Computed values

When Ag(Y) in YAG (Al5O12Y3) is calculated with r2SCAN with HSE06 band edges, the zero phonon line (electron capture at charge -1) is 3.16 eV, the relaxation energy (electron capture at charge -1) is 1.09 eV, the mean phonon energy (electron capture at charge -1) is 63 meV, the lower bound on the Huang Rhys factor (electron capture at charge -1) is 17.3, the classical barrier to nonradiative capture (electron capture at charge -1) is 0.98 eV and the emission width at 300 K (electron capture at charge -1) is 0.67 eV.